Calculated properties

NiTe2O5 (Pnma); r2SCAN+U; total magnetic moment per atom 0.0 μB per atom
ordered HfTe1.5S1.5 (No. 6); r2SCAN+rVV10; formation enthalpy -1.0 eV per atom
BaCa2Si3O9 (P-1); DFT-r2SCAN; electronic dielectric permittivity εel (r2SCAN meta-GGA) 2.88
Bi6MoO12 (No. 148); strained cells' levels (r2SCAN, without spin-orbit coupling); CBM deformation potential E_def 0.6 eV